Calculated properties

The reaction O-Si(nPr)Cl2* + H2O → O-SiCl2(OH)* + C3H8 (co-reactant's ligand exchange; following O-H* + Si(nPr)Cl3 → O-Si(nPr)Cl2* + HCl; the grafted Si is bonded to one O of the surface) on α-cristobalite SiO2(101) terminated by 4.9 non-geminal single silanol groups per nm² (1.63 nm² cell) was studied in transition-state theory on RPBE//r2SCAN+rVV10 (remark: r2SCAN+rVV10 missed its lab check on barriers; a higher saddle may lie on the way), where its log10 of the rate constant in s⁻¹ from the adsorbed state at 300 °C equals -9.6 and its log10 of the rate constant in s⁻¹ from the adsorbed state at 400 °C equals -6.4.
Within transition-state theory on r2SCAN+rVV10, the etch step Cl(g) → Cl (on the site's own Si), with the surface's Ge-Si (the named bond) parted (the first reaction of Cl• near the Si-Ge back bond of (*Ge)(*Si)SiCl2; once the site has reacted with 1 Cl2; Ge in place of one of the site's Si neighbours) on Si(100) 2×1 with both atoms of every dimer bearing one Cl (1.18 nm² cell) (remark: this method missed its lab check on barriers; another bond may react more easily; includes the strain of a crowded layer; semilocal DFT tends to lower or remove radicals' barriers; the path was followed in a higher electronic state; the saddle may be that of another motion) is found to have a log10 of the rate constant (s⁻¹) from the adsorbed state at 25 °C of 10.7, a log10 of the rate constant (s⁻¹) from the adsorbed state at 250 °C of 11.3 and a log10 of the rate constant (s⁻¹) from the adsorbed state at 600 °C of 11.6.